r²SCAN predicts that P substituting for the C atom at a dangling-bond site (three Si back bonds) near the interface between SiO2 and the polar faces of 4H-SiC (depth 0.9 Å in the 4H-SiC, SiO2 on C-face (000-1), interface 2) (remark: one site in one model; shallow levels aren't counted) has a charge state stable throughout the bandgap of 4H-SiC of 0.00 e.